Computed values

According to DFT (PBEsol), a neutral N monovacancy (VN) (next to 4 Sc and 2 Y) in monoclinic Sc$_2$Y$_3$AlN$_6$ (space group #10) (24-atom supercell, referenced to the pure elements) (remark: doubtful: it includes the strain energy of another functional's geometry) has a formation energy of 3.55 eV.
At the r2SCAN+SOC level, a neutral N vacancy (next to 5 Ti and 1 Zr) in ZrTi2N3 (space group I4/mmm) (30-atom cell, from the pure elements) (remark: doubtful: it includes the strain energy of another functional's geometry) shows a formation energy of 3.26 eV.
At the r2SCAN meta-GGA level, neutral interstitial Li ($\mathrm{Li_{i}}$) in rhombohedral WMoS$_4$ (space group #160) (24-atom supercell, referenced to the pure elements) (remark: doubtful: it includes the strain energy of another functional's geometry) shows a formation energy of -0.29 eV.
At the MACE-MPA-0 (machine-learned potential) level, neutral interstitial H ($\mathrm{H_{i}}$) in trigonal GeSi$_2$C$_2$Sn (space group #156) (24-atom supercell, referenced to the pure elements) shows a formation energy of 0.90 eV.
At the DFT-LDA level, a neutral Ga antisite on the In site (GaIn) in trigonal InGaBAs$_3$ (space group #156) (24-atom supercell, referenced to the pure elements) (remark: doubtful: it includes the strain energy of another functional's geometry) shows a formation energy of -0.36 eV.
According to TPSS, a neutral Mg monovacancy (VMg) in tetragonal MgAgSb (space group #119) (+1.2% biaxial (001) strain, 24-atom supercell, elemental reference states) (remark: doubtful: it includes the strain energy of another functional's geometry) has a formation energy of 0.83 eV.
According to DFT-LDA, a neutral Te monovacancy (VTe) (next to 3 Ge and 3 Sb) in rhombohedral GeSb$_2$Se$_2$Te$_2$ (space group #160) (28-atom supercell, referenced to the pure elements) (remark: doubtful: it includes the strain energy of another functional's geometry) has a formation energy of 1.75 eV.
At the DFT-LDA level, a neutral Y monovacancy (VY) (site 1 of 4) in trigonal GaY$_2$N$_3$ (space group #156) (36-atom supercell, referenced to the pure elements) (remark: doubtful: it includes the strain energy of another functional's geometry) shows a formation energy of 10.46 eV.